Simulation summary

Compound, System, Theory, Remark, Nearest-neighbor distance of the projectile at t = 0.8 fs [angstrom], Nearest-neighbor distance of the projectile at t = 5 fs [angstrom], Nearest-neighbor distance of the projectile at t = 9.2 fs [angstrom], Nearest-neighbor distance of the projectile at t = 13.4 fs [angstrom], Nearest-neighbor distance of the projectile at t = 17.7 fs [angstrom], Nearest-neighbor distance of the projectile at t = 22.9 fs [angstrom]
bare monoclinic HfO₂(1̄11) slab, "one impact of a neutral 50 eV Ar atom, incidence angle 30° to the normal, impact parameters 0.55 Å (Hf, 1.2 Å below the top) and 1.68 Å (O, 0.6 Å below the top), 0 K, depth zero at the highest host atom, positive inward, negative outward", r2SCAN molecular dynamics, "one trajectory, not a mean", 3.42, 3.12, 2.93, 2.46, 1.84, 1.41